Computed values

We ran HISS on a Se vacancy with added 2 F near the interface of amorphous HfO2 on monolayer WSe2 (1.6 Å into the monolayer WSe2 from interface 1) (remark: one site in one model; one charge is only metastable; the same calculation in HSE06 missed its lab check) and found that its ε(-2/-3) − E<sub>VBM</sub> (monolayer WSe<sub>2</sub>) is 1.87 eV and its ε(-3/-4) − E<sub>VBM</sub> (monolayer WSe<sub>2</sub>) is 1.95 eV.